{"compound": "Fe7Sn", "space_group": "Im-3m", "method": "r²SCAN", "ΔHf [eV atom⁻¹]": 0.07}
{"compound": "TiSiB", "space_group": "Pnma", "method": "r²SCAN", "ΔHf [eV atom⁻¹]": -0.43}
{"compound": "Mg5As2Te2", "space_group": "P-3m1", "method": "r2SCAN+rVV10", "ΔHf [eV atom⁻¹]": -0.87}
{"compound": "hollandite-type KTi4O8", "method": "GGA-PBE", "ΔHf [eV atom⁻¹]": -2.91}
{"compound": "K2CrSe2", "space_group": "Ibam", "method": "r2SCAN+rVV10", "ΔHf [eV atom⁻¹]": -1.06}
{"compound": "LiMnSbSe4", "space_group": "I-4", "method": "r²SCAN", "ΔHf [eV atom⁻¹]": -0.61}
{"compound": "cubic rubidium germanium chloride", "method": "r2SCAN+rVV10", "ΔHf [eV atom⁻¹]": -1.52}
{"compound": "Ta3Si2B4", "space_group": "Immm", "system": "no spin", "method": "GGA-PBE", "ΔHf [eV atom⁻¹]": -0.58}
{"compound": "RbAuSeS", "space_group": "Pmc21", "method": "r2SCAN+rVV10", "ΔHf [eV atom⁻¹]": -0.69}
{"compound": "Sr4MnO5", "space_group": "R3m", "method": "r2SCAN+U", "ΔHf [eV atom⁻¹]": -2.76}
{"compound": "Ga4AlAs5", "space_group": "I-4", "method": "r²SCAN", "ΔHf [eV atom⁻¹]": -0.49}
{"compound": "Sr8Cu4Mn3O20", "space_group": "P4/mmm", "method": "r2SCAN+rVV10", "ΔHf [eV atom⁻¹]": -2.19}